First-principles data

- Cl-for-Si substitution at the B20 CoSi(001)‖Ru(0001) coincidence interface, substitutional Si site, distance to interface 1.2 Å, area per solute atom 0.96 nm², surface unit cell ratio 5:15, rotation angle 11.6°, Ru strain 2.5% and -1.4%: DFT-r2SCAN (remark: not checked against measurements; an idealized interface, with no sites tried inside the Ru; r2SCAN probably overstates its magnetism; may not be fully relaxed; the host has moments that may be an artifact; the interface was relaxed in a higher electronic state) solute segregation energy, referenced to a substitutional site in bulk CoSi (negative values favour segregation) -1.59 eV